We ran r2SCAN ΔSCF on an O atom (neighbours Ga at 1.85 Å (which has 4 O), Zn at 1.96 Å (4 O), In at 2.18 Å (5 O), Ga at 2.34 Å (4 O); 2.41 Å from the defect) at an O vacancy holding one H (charge +1; as H on metal; the missing O was bonded to 1 In, 1 Ga and 2 Zn; nearest metals Ga at 1.9 Å, Zn at 2.0 Å, In at 2.3 Å, Zn at 2.6 Å and Ga at 3.5 Å) in amorphous InGaZnO4 with a low mass density of 5.53 g cm⁻³ (remark: not checked against measurements; a learned potential made the glass; without the cell's charged background, about 0.2 eV higher per unit of positive charge) and found that its O 1s XPS binding energy shift vs. the mean over O atoms in the defect-free film is 0.08 eV.